DFT results

A pair made of a vacant Si site and a H interstitial in zinc-blende Si0.5Ge0.5 [F-43m, No. 216] (ordered alloy, q = -1, S = 1, ~C_3v) was studied in HSE06 hybrid DFT, where its net spin on all the Ge atoms equals 1.28 electrons, its net spin on all the H atoms equals 0.07 electrons and its net spin on all the Si atoms equals 0.65 electrons.
A pair made of Ge incorporated on the Si sublattice and interstitial O in alpha-quartz silicon dioxide [P3_221, No. 154] (charge state +2, total spin 1, approximate point group C1) was studied in DD-PBE0 on HSE06 geometries, where its net spin on all the Ge atoms equals 0.00 electrons, its net spin on all the O atoms equals 1.98 electrons and its net spin on all the Si atoms equals 0.02 electrons.
N on O's site next to a vacancy of O in rutile GeO2 [P42/mnm] (charge +2, spin 1/2, about C2v symmetry) was studied in DD-PBE0 on HSE06 geometries, where its net spin on all the Ge atoms equals -0.03 electrons, its net spin on all the N atoms equals 0.90 electrons and its net spin on all the O atoms equals 0.13 electrons.
Within DD-PBE0 on HSE06 geometries, Ge on Si's site next to interstitial Si in diamond cubic Si [Fd-3m] (charge -1, spin 1/2, about Cs symmetry) (remark: probably depends on the cell's size; sensitive to the k-mesh) is found to have a net spin on all the Ge atoms of 0.11 electrons and a net spin on all the Si atoms of 0.89 electrons.
A pair made of Ge incorporated on the Si sublattice and a vacant N site in β-silicon nitride (q = 0, S = 1/2, 3-fold coordinated N site with a mean Si–N distance of 1.73 Å, approximate Cs symmetry) was studied in PBEsol on HSE06 geometries, where its net spin on all the Ge atoms equals 0.10 electrons, its net spin on all the N atoms equals 0.33 electrons and its net spin on all the Si atoms equals 0.56 electrons.
Within DD-PBE0 on HSE06 geometries, a pair made of Ge incorporated on the In sublattice and N incorporated on the O sublattice in bixbyite indium sesquioxide [Ia-3, No. 206] (+3 charge state, spin-1/2, at the In site with 6 O neighbors at an average distance of 2.19 Å, near-C1 symmetry) is found to have a net spin on all the Ge atoms of 0.00 electrons, a net spin on all the In atoms of 0.02 electrons, a net spin on all the N atoms of 0.70 electrons and a net spin on all the O atoms of 0.28 electrons.
Within DD-PBE0 on HSE06 geometries, Ge incorporated on the Hf sublattice in ordered Hf0.5Zr0.5O2 [Pc, No. 7] (polar o-phase, (001) planes stacked Hf/Zr/Hf/Zr, q = -1, spin state S = 1/2, local symmetry ~C1) (remark: this charge is never the stable one) is found to have a net spin on all the Ge atoms of 0.46 electrons, a net spin on all the Hf atoms of 0.02 electrons, a net spin on all the O atoms of 0.48 electrons and a net spin on all the Zr atoms of 0.04 electrons.